Within r²SCAN, orthorhombic InSbO4 (indium antimonate) in Cmmm, no. 65 is found to have an average partial charge on indium by Bader partitioning of 2.05 e, an average partial charge on antimony by Bader partitioning of 3.07 e and an average partial charge on oxygen by Bader partitioning of -1.28 e.

FePt3 in Cmmm was studied in r²SCAN, where its average partial charge on iron by Bader partitioning equals 0.90 e and its average partial charge on platinum by Bader partitioning equals -0.30 e.

triclinic C12H16N2O in P-1, no. 2 was studied in r²SCAN+rVV10, where its average partial charge on carbon by Bader partitioning equals 0.15 e, its average partial charge on hydrogen by Bader partitioning equals 0.07 e, its average partial charge on oxygen by Bader partitioning equals -1.23 e and its average partial charge on nitrogen by Bader partitioning equals -0.87 e.

Sc2BiS in R-3m was studied in r²SCAN, where its average partial charge on scandium by Bader partitioning equals 1.56 e, its average partial charge on bismuth by Bader partitioning equals -1.45 e and its average partial charge on sulfur by Bader partitioning equals -1.68 e.